NaBiTi2O6 (P4mm) was studied in PBE, where its mean atomic volume equals 13.3 A^3/atom.